Computed values

With PBEsol on HSE06 geometries, we obtain for Ta(Al) in aluminum nitride (AlN) (charge +1, spin 1/2, about Cs symmetry, nucleus: Al with 4 N at 1.87 to 1.91 Å, 3.03 Å from the atom with the most spin) (remark: the isotropic part lacks core polarization) an isotropic ²⁷Al hyperfine coupling a of 46.1 MHz and an axial ²⁷Al hyperfine coupling b (A∥ = a + 2b) of 1.01 MHz.